Compound  System  Theory  Remark  Bader charge of Mo (ground state) [e]  Bader charge of Mo (with the core hole, counting its charge) [e]
pristine Mo(110)  surface Mo atom (bonded to H and 10 Mo, and to Si of the adsorbate; level with the adsorbate-free surface's top heavy atom; one of 2 alike) beside reacted SiH2(NHtBu)2 (split into C8H21N2Si (on Mo) and H (on Mo)), surface coverage 0.65 nm⁻²  r2SCAN on r2SCAN+rVV10 geometries  other products may be lower  0.10  -0.39